Computed values

solid V(C11H21Si2)2 (C11H21Si2 has SMILES C[Si](C)(C)c1cc[c-]([Si](C)(C)C)c1) (molecular crystal, space group C2/c, 2 formula units per primitive cell) was studied in rev-vdW-DF2, where its mean V-C bond length equals 2.257 Å, its shortest intermolecular C-H contact equals 2.65 Å, its shortest intermolecular H-H contact equals 2.22 Å and its shortest intermolecular C-C contact equals 3.73 Å.